Simulation summary

1. orthorhombic InAu14Pd [#38], neutral gold monovacancy (site 2 of 7), supercell of 32 atoms: DFT (PBEsol) density of states within about 0.4 eV of the Fermi level 0.287 states/eV per atom
2. SrMg5Sn2O [Cm]: MS-PBEl density of states within about 0.4 eV of the Fermi level 0.283 states/eV per atom
3. MgSc3Au2 [Pmc21]: LAK density of states within about 0.4 eV of the Fermi level 0.596 states/eV per atom
4. Nb4W3 [C2/m]: WC density of states within about 0.4 eV of the Fermi level 0.772 states/eV per atom
5. niobium, chromium on a lattice site, 1-in-32 replacement: DFT (PBEsol) density of states within about 0.4 eV of the Fermi level 1.378 states/eV per atom
6. AuAl7 [Fm-3m], neutral Au vacancy, 64-atom cell: r²SCAN-L density of states within about 0.4 eV of the Fermi level 0.365 states/eV per atom
7. hexagonal CuZr5Sb3 [#193], lithium on the copper site, 1-in-4 replacement: HISS density of states within about 0.4 eV of the Fermi level 0.452 states/eV per atom
8. tetragonal PtRuCaSi2 [#119]: r²SCAN+SOC density of states within about 0.4 eV of the Fermi level 0.321 states/eV per atom
9. pyrite iridium oxide, bromine on the oxygen site, 1-in-16 replacement: mBEEF density of states within about 0.4 eV of the Fermi level 0.632 states/eV per atom
10. monoclinic RuLiO3 [#12]: DFT (r2SCAN) density of states within about 0.4 eV of the Fermi level 0.437 states/eV per atom, shear modulus (Hill average) 58.23 GPa, Young's modulus (Hill average) 147.0 GPa, Poisson's ratio (Hill average) 0.262
11. Ca8Bi5S [I-4], Pb substituting for Bi (site 1 of 2), 1 in 10: DFT-LDA density of states within about 0.4 eV of the Fermi level 0.366 states/eV per atom
12. Zr2TiNb3N6 [P3m1], neutral Zr vacancy (site 2 of 2), 48-atom cell: MS1 density of states within about 0.4 eV of the Fermi level 0.352 states/eV per atom
13. tetragonal NbTa2Sb [#131]: rev-vdW-DF2 density of states within about 0.4 eV of the Fermi level 0.585 states/eV per atom
14. trigonal diiron silicide [#164], germanium on the silicon site, 1-in-12 replacement: DFT (r2SCAN) (remark: doubtful) density of states within about 0.4 eV of the Fermi level 0.424 states/eV per atom, spin polarisation near the Fermi level 31.12 %, net spin moment of the cell 24.24 μB, largest spin moment on one atom 2.801 μB
15. Y2RuIr3Si4 [P-4m2]: optB86b-vdW density of states within about 0.4 eV of the Fermi level 0.505 states/eV per atom
16. tetragonal AlCo2RuC [#123], neutral cobalt-on-ruthenium antisite, supercell of 30 atoms: hybrid DFT (HSE06) density of states within about 0.4 eV of the Fermi level 0.191 states/eV per atom, spin polarisation near the Fermi level 16.90 %, net spin moment of the cell 15.51 μB, largest spin moment on one atom 1.510 μB
17. tetragonal Pd9Ta2Te [#123]: DFT (PBEsol) density of states within about 0.4 eV of the Fermi level 0.492 states/eV per atom
18. cubic cesium hexafluoroiridate(IV) [#225], neutral cesium monovacancy, supercell of 36 atoms: DFT (r2SCAN) (remark: doubtful) density of states within about 0.4 eV of the Fermi level 0.404 states/eV per atom, spin polarisation near the Fermi level -71.27 %
19. tetragonal AlIn2Mg9 [#123]: r²SCAN+SOC density of states within about 0.4 eV of the Fermi level 0.376 states/eV per atom
20. TaMoSiC3 [P3m1], B substituting for C (next to 3 Mo and 1 Ta), 1 in 12: r²SCAN+SOC (remark: doubtful: the average over energy may be far from the value at the Fermi level itself, and can even change the other way) density of states within about 0.4 eV of the Fermi level 0.412 states/eV per atom
21. WMo7 [R-3m], Mn substituting for Mo (site 1 of 3), 1 in 28: AM05 density of states within about 0.4 eV of the Fermi level 0.671 states/eV per atom, spin polarisation near the Fermi level 7.72 %, net spin moment of the cell 2.727 μB, largest spin moment on one atom 2.527 μB
22. cubic VScF6 [#225], neutral vanadium-on-scandium antisite, supercell of 32 atoms: DFT (r2SCAN) (remark: doubtful: the cells may be in different spin or electronic states, so their differences needn't come from the stated change) density of states within about 0.4 eV of the Fermi level 0.434 states/eV per atom
23. MgSc4RuGa2 [R-3m]: DFT (r2SCAN) density of states within about 0.4 eV of the Fermi level 0.425 states/eV per atom
24. V2AlC MAX phase [P63/mmc]: DFT (r2SCAN) density of states within about 0.4 eV of the Fermi level 0.539 states/eV per atom
25. tetragonal Al7Ag [#123]: DFT-LDA (remark: doubtful) density of states within about 0.4 eV of the Fermi level 0.364 states/eV per atom
26. MnCoFe2Pt4Pd2Ni2 [Pm]: DFT (PBEsol) density of states within about 0.4 eV of the Fermi level 1.056 states/eV per atom, spin polarisation near the Fermi level -26.14 %, largest spin moment on one atom 3.152 μB, energy of mixing from MnCoFe6Pd2Ni2 and MnCoPt6Pd2Ni2 in the Pm structure -7.505 meV/atom
27. tetragonal ZnRuSr2O6 [#87], neutral zinc monovacancy, supercell of 40 atoms: DFT (r2SCAN) density of states within about 0.4 eV of the Fermi level 0.324 states/eV per atom, spin polarisation near the Fermi level 90.74 %, net spin moment of the cell 6 μB, largest spin moment on one atom 0.983 μB
28. covellite CuS [P63/mmc], neutral Cu vacancy (3-fold site), 36-atom cell: DFT (r2SCAN) density of states within about 0.4 eV of the Fermi level 0.384 states/eV per atom
29. trigonal TiWTa4C6 [#156], niobium on the tantalum site (site 2 of 4), 1-in-16 replacement: HISS (remark: doubtful: the cells may differ in a second way, such as a distortion that only some of them made, so their differences needn't come from the stated change) density of states within about 0.4 eV of the Fermi level 0.233 states/eV per atom
30. cubic Pd13Te3 [#227], cadmium on the palladium site (next to 10 Pd and 4 Te), 1-in-26 replacement: DFT-LDA density of states within about 0.4 eV of the Fermi level 0.555 states/eV per atom
31. HfZr2TiN4 [P3m1]: optB88-vdW density of states within about 0.4 eV of the Fermi level 0.299 states/eV per atom
32. monoclinic PtPdRb2O4 [#6], neutral oxygen monovacancy (site 1 of 2), supercell of 32 atoms: DFT (r2SCAN) (remark: doubtful: the average over energy may be far from the value at the Fermi level itself, and can even change the other way) density of states within about 0.4 eV of the Fermi level 0.702 states/eV per atom